DFT results

r2SCAN+rVV10 run on clean NiAl(110) with adsorbed BH3, coverage 1.08 per nm², intact finished: shortest interfacial B-Al bond, adsorbate B to substrate Al = 2.21 angstrom, shortest interfacial B-Ni bond, adsorbate B to substrate Ni = 2.13 angstrom, shortest interfacial H-Ni bond, adsorbate H to substrate Ni = 1.65 angstrom, maximum adsorption-induced B–H bond length change = 0.120 angstrom